U2N2Se (No. 164)
functional: r2SCAN meta-GGA
energy of formation: -1.81 eV/atom

MgGe0.625Si0.375As2 (No. 122), statistically disordered mixed crystal
functional: r2SCAN meta-GGA
energy of formation: -0.38 eV/atom

Pb0.233La0.767Se (No. 225), statistically disordered mixed crystal
functional: r²SCAN+rVV10
energy of formation: -1.85 eV/atom

C5H7AgO2 (No. 14)
functional: r²SCAN+rVV10
energy of formation: -0.30 eV/atom

Zn0.75Mg0.25V2O4 (No. 88), statistically disordered mixed crystal
functional: r²SCAN+U
energy of formation: -2.43 eV/atom

V3SeTe3 (No. 12), statistically disordered mixed crystal
functional: r2SCAN meta-GGA
energy of formation: -0.69 eV/atom

Cu2Hg0.25Fe0.75GeS4 (No. 121), statistically disordered mixed crystal
functional: r2SCAN meta-GGA
energy of formation: -0.45 eV/atom

Ru7Ba2O18 (No. 2)
functional: r2SCAN meta-GGA
energy of formation: -1.51 eV/atom

InMnO3 (No. 194)
functional: r²SCAN+U
energy of formation: -1.97 eV/atom

Pt0.5Ni0.5Ge (No. 62), statistically disordered mixed crystal
functional: r2SCAN meta-GGA
energy of formation: -0.36 eV/atom

Sr2CoRuSi2 (P-4m2)
functional: r²SCAN+rVV10
energy of formation: -0.51 eV/atom

Bi2Ge3O9 (No. 176)
functional: r2SCAN meta-GGA
energy of formation: -1.65 eV/atom

wurtzstannite ZnCu2GeS4
functional: r2SCAN meta-GGA
energy of formation: -0.56 eV/atom

BaMo0.5Nb0.5O3 (No. 221), statistically disordered mixed crystal
functional: r²SCAN+U
energy of formation: -3.00 eV/atom

Cu0.375Ag0.625AlTe2 (I-42d), random alloy
functional: r²SCAN+rVV10
energy of formation: -0.39 eV/atom

W0.738Mo0.262S2 (P63/mmc), random alloy
functional: r²SCAN+rVV10
energy of formation: -0.94 eV/atom